According to r2SCAN+U, CsPu2Cl7 [No. 65] has an E_form of -2.44 eV per atom. Experimentally, CsPu2Cl7 (phase not stated) has a formation enthalpy of -2.4868 eV/atom (single crystal, 298.15 K, derived from reaction data).